Al2Te5 in C2/m / MACE-MPA-0 (machine-learned potential) / ΔEf: -0.14 eV/atom
AgHgSbSe2 in P21/m / HSE06 (remark: doubtful: it includes the strain energy of another functional's geometry) / ΔEf: -0.09 eV/atom
Ti3MoC4 in R-3m / HSE06 / ΔEf: -0.79 eV/atom
Rb3MnCl5 in I4/mcm / r2SCAN / ΔEf: -2.06 eV/atom